Simulation summary

PBEsol predicts that ZnF2 (P3121) has a me* of 0.52 m_0.
CHGNet 0.3.0 (machine-learned potential) gives trigonal FeNi₂O₃ (P3̄m1) a min. optical phonon freq. at Γ (imag. as negative) of -49.28 cm^-1.
HSE06 predicts that tetragonal PrBiSe₂Cl₂ (P4mm) has a net spin moment of 0.3 μB per atom.
r2SCAN predicts that K2Na3I5 (I4/mmm) has a min. optical phonon freq. at Γ (imag. as negative) of 22.54 cm^-1, a direction-averaged optical dielectric constant of 2.954, a long-wavelength index of refraction (isotropic average) of 1.719 and a birefringence (ne − no) of -0.004.
PET-MAD-S 1.6 (machine-learned potential) gives AlGa3N4 (Cm) an atomic volume of 11 Å3/atom.
PBEsol predicts that HfTaNi6 (P-6m2) (+2% biaxial strain in the (11-20) plane) has a unit-cell edge length a of 5.189 angstrom, a unit-cell parameter c of 4.336 angstrom, a density of 11.89 g/cm3, an average nearest-neighbour interatomic distance of 2.482 angstrom, a shortest Ta–neighbor distance in the first coordination shell of 2.531 angstrom and a longest Ta bond length in the first coordination shell of 2.652 angstrom.
PBE predicts that Zn8S2Se3Te3 (Pm) has a hole eff. mass (directional harmonic avg.) of 0.253 m_0.
PBE0@PBE predicts that trigonal Na₂BaMgPNO₈ (P3) (+3.6% uniaxial strain along [11-20], other dimensions held) has a calculated electronic band gap of 6.9 eV.